When Fr2SiCl6 (Fm-3m) is calculated with r²SCAN+rVV10 shifted to the HSE06 gap, the refractive index in the long-wavelength limit is 1.73, the optical dielectric constant is 2.99, the real refractive index (589 nm) is 1.75, the Abbe number V_d is 50, the threshold energy for direct absorption of 1 per micrometer is 5.13 eV and the computed absorption threshold measured from the band-gap energy is 0.44 eV.